Simulation summary

compound & symmetry & system & theory & work function [eV] & experiment \\
\hline
SnCdTe2(11-20) slab & No. 166 & slab thickness = 8.6 Å & DFT (PBE) & 4.3 & - \\
bcc Fe & Im-3m & (110) surface, 11.9 Å film & DFT (PBEsol) & 5.0 & work function = 5.05 eV (bcc, single crystal, (110) face) \\